Calculated properties

DFT-HSE06 predicts that a substitutional Se atom adjacent to interstitial Cl in c-silicon (remark: shallow levels aren't counted) has a highest thermodynamically stable charge state of 1 e and a lower limit of the stable charge-state range of 0 e.